* omega-Nb (P6/mmm): GFN1-xTB (tight binding) (remark: without LO-TO splitting) highest optical phonon frequency at Γ 142 cm^-1
* AlIrBe₄ (F4̄3m, #216): r2SCAN average electron effective mass 0.20 mₑ
* Li₂NaSe₃S₆ (Imm2, #44): r2SCAN volume 22.2 Å³ per atom
* SnHfS₃Se (Pm, #6), lattice parameters set to TiSnS₃Se values: HISS calculated minimum vertical band gap 1.940 eV
* Hf4Si2CN (P-3m1): LDA calculated band-gap energy 0.00 eV
* ordered Al₀.₅In₀.₂₅Ga₀.₂₅N (Amm2, #38): HSE12s+SOC (remark: without LO-TO splitting) highest optical phonon frequency at Γ 754 cm^-1
* ZnGeO3 (Amm2), +2.4% uniaxial strain along [010]: HSE06 calculated band-gap energy 3.35 eV
* GaNi₂Co (P4/mmm, #123), under uniaxial strain of -1% in the [001] direction: r2SCAN lattice parameter along the a axis 3.624 Å, cell parameter along the c axis 3.444 Å, density 9.034 g/cc, nearest-neighbor distance averaged over all atoms 2.500 Å, shortest Ni nearest-neighbour distance 2.500 Å, largest Ni–ligand distance in the first coordination shell 2.562 Å
* ordered Cd₀.₇₅Zn₀.₂₅Se (Cm, #8): LDA formation energy -0.55 eV per atom
* Zn₅PbS₄Te₂ (Cm, #8): HSE06 calculated band-gap energy 2.17 eV
* MoTe₂ (P6̄m2, #187), (0001) in-plane biaxial strain of +2%: r2SCAN+rVV10 lattice strain perpendicular to the (0001) planes -0.674 %
* Ni₅Cr (Cmmm, #65): r2SCAN lowest optical phonon frequency at Γ (imaginary shown as negative) 188.1 cm^-1
* ZrNa₂O₃ (Cmmm, #65): HSE06+BSE binding energy of the lowest Q = 0 exciton 0.876 eV, excitation energy of the lowest-lying bright excitonic state 4.444 eV, refractive index at 589 nm including excitonic effects 1.990; vs observed: ZrNa2O3 (C2/c): refractive index = 1.72 (at 589 nm, least principal value)
* cubic ZrBaO₃, under uniaxial strain of +2% in the [001] direction: PBEsol E(ε) − E(0) 4.725 meV atom⁻¹, σ (uniaxial, tension positive) 5.279 GPa
* W₂V₃Nb (P3m1, #156): PBEsol DOS within ~0.4 eV of EF 1.122 states/eV per atom, shear modulus (VRH average) 54.69 GPa, Young's modulus (Voigt–Reuss–Hill average) 152.1 GPa, highest Gamma-point phonon wavenumber of the calculated cell 287.4 cm^-1, energy of mixing ΔE_mix (reference states: V₂W and Nb₂W, both in space group P3̄m1) 31.15 meV atom⁻¹, polycrystalline Poisson's ratio ν (Hill average) 0.391
* Zn₅Mo (Cmmm, #65): r2SCAN bulk modulus B0 129 GPa
* TlLa₂O₄F (C2/m, #12): SevenNet-0 (machine-learned potential) lowest optical phonon frequency at Γ (imaginary shown as negative) 59.52 cm^-1
* InAuSc (F4̄3m, #216): HSE06 DOS within ~0.2 eV of EF 0.806 states/eV per atom, mean carrier speed at the Fermi energy 3.954 10⁵ m/s
* L12 Ir₃Ta (Pm3̄m, #221): r2SCAN+SOC formation energy -0.74 eV per atom
* In₂La₂O₂Se₃S (Pmc2₁, #26): r2SCAN+D3(BJ) harmonic average of the effective mass of holes over crystal directions 1.377 mₑ
* CoSrO₆I (P312, #149), lattice parameters set to SrRhO₆I values: BLYP (remark: without LO-TO splitting) highest optical phonon frequency at Γ 585 cm^-1
* MgRu₂V (Fm3̄m, #225), at 10 GPa: HSE06 volume 13.0 Å³ per atom
* SnSrF₆ (Fm3̄m, #225): LDA shear modulus (VRH average) 20.59 GPa, Young's modulus (Voigt–Reuss–Hill average) 55.43 GPa, elastic tensor component C11 161.9 GPa, elastic tensor component C12 9.15 GPa, elastic tensor component C44 4.83 GPa
* Al₂Ca₃Te₆ (R3, #146), (0001) in-plane biaxial strain of -1%: r2SCAN (remark: doubtful: it relaxed to a cell whose proportions differ from the given one's by over 8%; without LO-TO splitting) highest optical phonon frequency at Γ 331 cm^-1